DFT results

| crystal | symmetry | theory | result |
|---|---|---|---|
| Na₂CuP | No. 63 | r²SCAN | me* (DOS) 0.44 mₑ; Nc at room temperature 7.4e+18 cm⁻³; energy separation to the next conduction band 0.12 eV; hole effective mass 0.79 mₑ; hole DOS mass mdh 0.93 mₑ; valence band effective density of states Nv at room temperature 2.2e+19 cm⁻³ |
| Mg₆RuTe₂ | No. 189 | r²SCAN | theoretical bandgap energy 0.00 eV |